The neutral As vacancy (Vac$_{As}$) (next to 6 Hf) in Hf$_3$VC$_2$As$_2$ (P3m1) (cell size N$_{atoms}$ = 32) was studied in r2SCAN+SOC, where its electronic DOS in a window of about ±0.4 eV centered on the Fermi energy equals 0.399 states/eV per atom.
The neutral Au vacancy (VAu) in NbAuAl (P6$_3$/mmc) (36-atom supercell, elemental reference states) was studied in DFT-PBEsol, where its formation enthalpy equals 2.4 eV.
a (10$\bar{1}$0)-oriented Sc$_3$Cu$_3$SiGe$_2$ surface (P$\bar{6}$2m) (11.1 Å thick film) was studied in DFT-r2SCAN, where its nearest-neighbor distance averaged over all atoms equals 2.568 Å, its film thickness (nucleus to nucleus) equals 10.11 Å and its minimum interatomic distance equals 2.438 Å.
TiNbAl$_4$ (Pm) was studied in DFT-PBEsol (remark: doubtful), where its ΔE$_{mix}$ vs. Cmmm TiAl$_2$ and Cmmm NbAl$_2$ equals -8.916 meV/atom.